Calculated properties

Calculations on Co migration along the Σ5 (310)[001] symmetric tilt grain boundary in fcc Ir with GGA-PBEsol (remark: the same calculation in r2SCAN missed its lab check) yield an activation energy for diffusion along [001] (including any defect formation energy) of 2.02 eV, an activation energy for diffusion along [1-30] (including any defect formation energy) of 2.51 eV, a change in diffusion activation energy from bulk to boundary (direction of lowest activation energy) of -2.34 eV and a Q$_{gb}$ − Q$_{v}$ + E$_{seg}$ (minimum over directions, E$_{seg}$ < 0 for segregation) of -2.50 eV.
With r²SCAN, we obtain for Ag diffusion along the Σ5 (310)[001] symmetric tilt grain boundary in fcc Rh (remark: this method missed its lab check; may depend on the cell's width) an activation energy for diffusion along [001] (including any defect formation energy) of 2.08 eV, an activation energy for diffusion along [1-30] (including any defect formation energy) of 2.20 eV, a change in diffusion activation energy from bulk to boundary (direction of lowest activation energy) of -1.37 eV and a Q$_{gb}$ − Q$_{v}$ + E$_{seg}$ (minimum over directions, E$_{seg}$ < 0 for segregation) of -2.12 eV.
Calculations on Mo diffusion along the [1-210] symmetric tilt boundary with a (10-11) boundary plane in hcp Ru with GGA-PBEsol (remark: the same calculation in r2SCAN missed its lab check) yield an activation energy for diffusion along [1-210] (including any defect formation energy) of 4.12 eV, an activation energy for diffusion along [10-1-2] (including any defect formation energy) of 4.84 eV, a change in diffusion activation energy from bulk to boundary (direction of lowest activation energy) of -1.43 eV and a Q$_{gb}$ − Q$_{v}$ + E$_{seg}$ (minimum over directions, E$_{seg}$ < 0 for segregation) of -1.68 eV.